First-principles data

crystal, symmetry, system, functional, remark, result
TiCu2Al, P2/m, "neutral Ti vacancy, 36-atom cell, from the pure elements", HSE06 hybrid DFT, doubtful: it includes the strain energy of another functional's geometry, formation energy 0.8 eV
tetragonal Zn6AuMn, P4/mmm, -, SOGGA, doubtful, spin polarisation near the Fermi level -25.37 %